formula & space group & case & functional & remark & result \\
\hline
Si-N bond breaking by HF + H$_3$O⁺ (aqueous, SiO_xN_y cluster model Si(OSiH$_3$)$_3$-NHSiH$_3$) & - & associative reaction path, 1 M etchant as a preformed complex, 3 added explicit waters & ωB97M-V/SMD//B3LYP-D4 & this method missed its lab check & reactant complex (RC) electronic energy relative to infinitely separated reactants -41.9 kJ mol⁻¹; electronic energy ΔE of transition state 1 (2 hydrogen transfers and Si–F bond formation) referenced to the free reactants -41.1 kJ mol⁻¹; relative electronic energy of the adduct intermediate (separated reactants set to zero) -93.4 kJ mol⁻¹; relative electronic energy of TS2 (Si-N scission, separated reactants as zero) -69.2 kJ mol⁻¹; ΔE$_{el}$(separated reactants → product complex) -116.8 kJ mol⁻¹ \\
Si(100)-(2×1):H with H–Si–Si–H dimers & - & surface Si atom (bonded to H and Si, and to 2 O of the adsorbate; 1.2 Å above the adsorbate-free surface's top heavy atom) beside reacted RuO4 (split into O2Ru (on Si) and 2 × O (on Si)), at a coverage of 0.85/nm² & r2SCAN ΔSCF on r2SCAN+rVV10 geometries & its lab check passed, but had no case like this; other products may be lower & silicon 2p3/2 ionisation energy referred to the adsorbate-free surface's vacuum level after calibration against a single measured line 105.66 eV; Si 2p3/2 binding energy shift relative to the substrate peak 1.81 eV; initial-state contribution to the Si 2p3/2 core-level shift relative to the substrate peak 0.78 eV; final-state term of ΔE$_B$(Si 2p3/2) relative to the substrate peak 1.03 eV \\
amorphous Al$_2$O$_3$ with a surface OH density of 7.2 nm⁻² & - & C atom (bonded to 3 H and N; one of 4 alike) of intact adsorbed SiMe2(NMe2)2, at a coverage of 0.90/nm² & r2SCAN on r2SCAN+rVV10 geometries & one small patch, and a learned potential made the glass; the surface is metastable, as it has a lower form & Bader atomic charge q(C) in the electronic ground state 0.24 e; q$_{Bader}$(C) with the core hole (hole charge included) -0.82 e; Bader electron gain ΔN of the adsorbate in response to core ionization (overestimates the transferred charge) 0.10; range of initial-state C 1s core-level shifts among like atoms (max − min) 0.20 eV \\
gas-phase dissociative electron attachment e⁻ + YMe → Y + CH3⁻ & - & - & B2GP-PLYP-D3(BJ)//ωB97X-D3(BJ) & not checked against measurements; an atom's spin-orbit lowering may be too small & 0 K thermochemical threshold energy 2.90 eV \\
reduced-density amorphous InGaZnO$_4$ (ρ = 5.24 g cm⁻³) & - & In atom (neighbours O at 2.04, 2.17, 2.20 and 2.42 Å; H at 1.79 Å; nearest metal Zn at 3.03 Å; 1.79 Å from the defect) at interstitial H (charge -1; as H on metal; nearest metals In at 1.8 Å, In at 2.8 Å, Ga at 3.0 Å, Zn at 3.2 Å and In at 3.3 Å) & LAK on r2SCAN geometries & such values missed their lab check, which had only other elements; a learned potential made the glass; usually not the lowest form at this charge; includes a lasting rearrangement of the glass & nuclear quadrupole interaction constant C_Q(¹¹⁵In) -439 MHz; EFG asymmetry parameter η 0.25 \\
reaction [Au(H$_2$O)$_4$]³⁺ + C$_3$H$_4$N$_2$ ⇌ [Au(C$_3$H$_4$N$_2$)(H$_2$O)$_3$]³⁺ + H$_2$O in aqueous solution & - & ligand, in any protonation state: imidazole & r2SCAN-D4/SMD//B3LYP-D4 with 12 explicit outer waters & the same calculation in ωB97M-V/SMD missed its lab check; the method's mean absolute error on like measurements is 1.9 log units & base-10 logarithm of the binding constant K at 25 °C 12.8 \\
antipolar orthorhombic (Pbca) HfO2 & - & clamped to the polar phase's (101) plane at +1% biaxial strain, in its own lowest orientation & PBEsol & not checked against measurements & energy difference from the polar Pca2_1 film, E − E$_{film}$(Pca2_1) -13.3 meV per formula unit \\
Al3Ti & I4/mmm & Ti on Al's site paired with one Al vacancy, D022 structure & RPBE + transition-state theory with r2SCAN vibrations & the same calculation in r2SCAN missed its lab check on diffusion in compounds; its lowest form is Ti vacancy plus 2 × Ti on Al's site; uses lower magnetic states in which it wasn't relaxed & base-10 logarithm of the point-defect diffusivity (cm²/s) at 300 °C for migration within the basal plane -13.9 \\
gas-phase CHFBr fragmenting into CFBr and atomic hydrogen & - & - & B2GP-PLYP-D3(BJ)//ωB97X-D3(BJ) & not checked against measurements & bond dissociation energy at 0 K 3.30 eV \\
the gas-phase reaction W(NtBu)2(OtBu)2 → W(NtBu)2(OtBu) + OtBu & - & - & ωB97M-V//PBE0-D3(BJ) & not checked against measurements & ΔH$_{diss}$(298 K) of the bond 429.0 kJ mol⁻¹; ΔG (298 K, 1 bar) 361 kJ mol⁻¹; ΔG (500 K, 1 bar) 313 kJ mol⁻¹; ΔG (700 K, 1 bar) 265 kJ mol⁻¹ \\
reaction MoH2Cp2(g) + 4 SiH3Cl(g) → MoSi2(s) + CpH(g) + 2 SiCl2(g) + 5/2 C2H2(g) + 13/2 H2(g) & - & - & ωB97M-V with measured sublimation enthalpies and rev-vdW-DF2's formation energy of the solid & this method missed its lab check & ΔH_298K for the reaction 5.42 eV \\
Rh(CH$_2$CHCH$_2$)(CO)$_2$(a) → Rh(CH$_2$CHCH)(CO)$_2$(a) + H(a) on RhAl(110)-Al/Rh & - & - & rev-vdW-DF2 & this method missed its lab check & activation barrier relative to the adsorbed reactant 1.09 eV; transition-state energy relative to the gas-phase reactant -1.87 eV \\
non-crystalline In–Ga–Zn oxide with [In]:[Ga]:[Zn] = 1:2:1 & - & O atom (bonded to 1 In, 2 Ga and 1 Zn at 1.88 to 2.23 Å), quenched sample no. 4, free of defects & HSE06 on r2SCAN geometries & such values missed their lab check; a learned potential made the glass & NQCC C_Q for ¹⁷O -1.10 MHz \\
reaction of gaseous W(C$_6$H$_6$)$_2$ with 2/3 Si$_3$H$_8$(g) to give solid WSi$_2$, 2 C$_6$H$_6$(g) and 8/3 H$_2$(g) & - & - & optB88-vdW//rev-vdW-DF2 & this method missed its lab check, putting depositions too far uphill & ZPE-uncorrected reaction energy (electronic energies only) -3.69 eV; reaction free energy at 200 °C with each gas at 1 bar -5.36 eV; reaction free energy at 300 °C with each gas at 1 bar -5.69 eV; reaction free energy at 400 °C with each gas at 1 bar -6.02 eV \\
H-transfer step from adsorbed CHCO to the Cu(111) surface, CHCO* → CCO* + H* & - & - & r2SCAN+rVV10//rev-vdW-DF2 & the same calculation in rev-vdW-DF2 missed its lab check & activation barrier relative to the adsorbed reactant 0.87 eV \\
gas-phase dissociative electron attachment e⁻ + ZnEt(OMe) → ZnEt⁻ + OCH3 & - & - & ωB97M-V//ωB97X-D3(BJ) & not checked against measurements & 0 K thermochemical threshold energy 2.83 eV \\
reaction [RuO(OH)$_4$] + H$_2$O$_2$ ⇌ [RuO(O$_2$)(OH)$_2$(H$_2$O)] + H$_2$O in aqueous solution & - & ligand, in any protonation state: peroxide & LC-ωPBE-D3(BJ)/SMD//B3LYP-D4 with no outer waters & not checked against measurements, and ωB97M-V/SMD's mean absolute error on binding constants is 8.1 log units; a ligand is largely a radical, so the oxidation state is only formal & logarithm of the equilibrium constant (log_10 K) at 25 °C 7.2 \\
Al/Sc-terminated Al$_3$Sc(111) with an adlayer of Cl atoms & - & surface cell area 1.16 nm² & optB88-vdW//rev-vdW-DF2 & not checked against measurements & average formation energy per adsorbate with respect to Cl$_2$ gas, 0.9 adsorbates/nm² -2.65 eV; average formation energy per adsorbate with respect to Cl$_2$ gas, 3.4 adsorbates/nm² -2.62 eV; average formation energy per adsorbate with respect to Cl$_2$ gas, 5.2 adsorbates/nm² -2.57 eV; average formation energy per adsorbate with respect to Cl$_2$ gas, 6.9 adsorbates/nm² -2.52 eV; average formation energy per adsorbate with respect to Cl$_2$ gas, 8.6 adsorbates/nm² -2.46 eV; average formation energy per adsorbate with respect to Cl$_2$ gas, 10.3 adsorbates/nm² -2.41 eV \\
clean Mo(110) surface & - & reaction MoCl5 → MoCl4* + Cl* at a full inhibitor layer of C6H6 (bound by C6H6 → C6H5* + ½ H2; 2.6 per nm²), less one molecule per cell,, A = 1.54 nm², P = 10 Pa & transition-state theory on optB88-vdW//r2SCAN+rVV10 & not checked against measurements; no saddle was found; the product can fall back, so it assumes a further step that takes 1 s; the products lie above the transition state; with estimated vibrations & log10 of the net rate per site in s⁻¹ at 250 °C, ignoring competing reactions -2.5; log10 of the net rate per site in s⁻¹ at 400 °C, ignoring competing reactions -1.9; log10 of the net rate per site in s⁻¹ at 550 °C, ignoring competing reactions -1.6 \\
gas-phase SiHClI fragmenting into SiClI and atomic hydrogen & - & - & B2GP-PLYP-D3(BJ)//ωB97X-D3(BJ) & not checked against measurements & bond dissociation energy at 0 K 2.04 eV \\
α-quartz silica & P3$_2$21 & Na in an interstitial position adjacent to B replacing Si, defect charge 0, C1 point symmetry & r2SCAN & - & average distance between the defect B atom and 2 neighboring O atoms 1.439 angstrom; net spin magnetic moment 0 μ_B \\
non-crystalline In–Ga–Zn oxide with [In]:[Ga]:[Zn] = 3:2:1 & - & In atom (bonded to 6 O; 2.67 Å from the defect) at interstitial H (charge -1; as a hydroxyl; nearest metals Zn at 2.5 Å, Ga at 2.5 Å, In at 2.7 Å, In at 2.8 Å and Ga at 3.0 Å) & HSE06 on r2SCAN geometries & such values missed their lab check, which had only other elements; a learned potential made the glass; metals trap two of the electrons, and in HSE06 such forms are almost never as stable as charge +1 & nuclear quadrupole interaction constant C_Q(¹¹⁵In) 137 MHz \\
Ge–Ge bond scission in the Ge model cluster Ge(GeH$_3$)(OH)$_2$–GeH$_3$ by F⁻(aq) & - & extra explicit H2O: 3, etchant: 1 mol/L, pathway: direct, no adduct & ωB97M-V/SMD//B3LYP-D4 & this method missed its lab check; ωB97M-V's barriers for Ge and SiGe are far above those from measured etch rates & maximum Gibbs energy rise from the reactants or any minimum to a later transition state at 25 °C 117.9 kJ mol⁻¹; decadic logarithm of the Eyring–Polanyi rate per bond in s⁻¹ at 25 °C with etchant at 1 mol dm⁻³ -7.9; log10 of the dilute-limit bimolecular TST rate constant per bond in M⁻¹ s⁻¹ at 25 °C -7.9 \\
elementary step P2* → 2P* on the Ru(10-15) surface & - & - & harmonic transition-state theory on RPBE//rev-vdW-DF2 & the saddle has no imaginary mode on a rigid slab & log10 of the forward rate constant in s⁻¹ at 200 °C 12.7; log10 of the forward rate constant in s⁻¹ at 300 °C 12.6; log10 of the forward rate constant in s⁻¹ at 400 °C 12.6; log10 of the backward rate constant in site⁻¹ s⁻¹ at 300 °C and unit coverages -2.8 \\
Ge-doped wurtzite AlN with Ge on 12.5% of cation sites and charge-compensating vacancies on 4.17% of cation sites & - & zero stress, single Al$_{40}$Ge$_6$N$_{48}$ SQS, lowest-energy unconstrained switching path found, 48 f.u. reversed & LDA & not checked against measurements & energy barrier to polarisation reversal, ΔE$_b$ 84.0 meV per formula unit \\
the gas-phase reaction Sc(OtBu)3 + NH3 → Sc(NH2)(OtBu)2 + tBuOH & - & - & transition-state theory on ωB97M-V//PBE0-D3(BJ) & not checked against measurements; the saddle lies below the separated products; the reactants first form a complex; the barrier from the reactants' complex may be much higher & log10 of the pseudo-first-order rate coefficient (s⁻¹) at 200 °C under 100 Pa of the co-reactant -0.2; log10 of the pseudo-first-order rate coefficient (s⁻¹) at 300 °C under 100 Pa of the co-reactant 1.3; log10 of the pseudo-first-order rate coefficient (s⁻¹) at 400 °C under 100 Pa of the co-reactant 2.3 \\
non-crystalline In–Ga–Zn oxide with [In]:[Ga]:[Zn] = 4:2:3 & - & In atom (bonded to 6 O; 3.38 Å from the defect) at an O vacancy holding two H (charge +2; as one H on metal and a hydroxyl; the missing O was bonded to 1 In, 1 Ga and 2 Zn; nearest metals Ga at 1.8 Å, Zn at 2.1 Å, In at 2.5 Å, Zn at 2.9 Å and Zn at 3.5 Å) & r2SCAN & not checked against measurements; a learned potential made the glass; without the cell's charged background, about 0.2 eV higher per unit of positive charge; with the core hole its sign may differ & In 1s binding energy shift in the initial-state approximation, relative to the In mean in the pristine film -0.21 eV; ΔE$_B$(In 1s, initial state) with respect to the same site in the defect-free cell 0.07 eV \\
two-atom system of uncharged Al and Mn in free space & - & μ < 0 if Mn is δ−, lowest-energy electronic solution found & scalar-relativistic r2SCAN & - & dipole moment at R = 1 Å 2.69 D; dipole moment at R = 1.1 Å 2.93 D; dipole moment at R = 1.2 Å -0.90 D; dipole moment at R = 1.3 Å -0.32 D; dipole moment at R = 1.4 Å 0.06 D; dipole moment at R = 1.5 Å 0.34 D \\
Ir(111) surface with a 1/4 ML (2×2) oxygen overlayer in fcc hollow sites & - & surface Ir atom (bonded to 9 Ir, and to F of the adsorbate; 1.2 Å below the adsorbate-free surface's top heavy atom) beside intact adsorbed ClF3, at a coverage of 0.98/nm² & r2SCAN+rVV10 & partly dissociated, with a bond stretched by over 18%; at best metastable, as a reacted form is lower & smallest bond length d(Ir–Ir) 2.70 angstrom; largest bond length d(Ir–Ir) 2.74 angstrom; distance from surface Ir to the bonded F atom of the adsorbate 2.06 angstrom \\
surface reaction SiHN(C(CH$_3$)(NCH$_3$))(CH$_3$)(ads) → Me-amd(ads) + SiH(ads) on δ-Ni$_2$Si(100) (Ni termination, b < a < c) & - & Me-amd: N,N'-dimethylacetamidinate & RPBE//rev-vdW-DF2 & - & activation barrier relative to the adsorbed reactant 0.72 eV \\
gas-phase reaction POCl3 + H2O → POCl2(OH) + HCl & - & - & transition-state theory on r2SCAN-D4//PBE0-D3(BJ) & not checked against measurements; the barrier from the reactants' complex may be much higher & log10 of the pseudo-first-order rate coefficient (s⁻¹) at 200 °C under 100 Pa of the co-reactant -13.0; log10 of the pseudo-first-order rate coefficient (s⁻¹) at 300 °C under 100 Pa of the co-reactant -10.3; log10 of the pseudo-first-order rate coefficient (s⁻¹) at 400 °C under 100 Pa of the co-reactant -8.3 \\
SnSe$_2$ monolayer on a polar single-layer CuInP$_2$Se$_6$ substrate & - & polar layer strained into a √3×√3 on 1×1 coincidence cell at 30° rotation, with both its copper side and its dipole facing SnSe$_2$ & r2SCAN+rVV10 & not checked against measurements & valence band maximum relative to the vacuum above (at K in the supercell's folded zone) -5.947 eV; layer 1 character of the valence-band maximum (bottom layer = 1) 99 %; layer 2 character of the valence-band maximum (bottom layer = 1) 1 %; conduction band minimum relative to the vacuum above (at M in the supercell's folded zone) -5.198 eV; CBM weight on layer 1 from the bottom 6 %; CBM weight on layer 2 from the bottom 94 % \\